First-principles data

low-cristobalite SiO₂(101) carrying 4.9 single (Q³) SiOH groups per 100 Å², reaction O-GaMe2* + N2O → O-GaMe(OMe)* + N2 (oxidant's insertion; following O-H* + GaMe3 → O-GaMe2* + CH4; the grafted Ga is bonded to one O and one OH of the surface), calculated in a cell of 1.63 square nanometers by transition-state theory on r²SCAN+rVV10 (remark: not checked against measurements) => log10(kf/s⁻¹) at 300 °C starting from the adsorbed pre-reaction complex -4.8, log10(kf/s⁻¹) at 400 °C starting from the adsorbed pre-reaction complex -2.2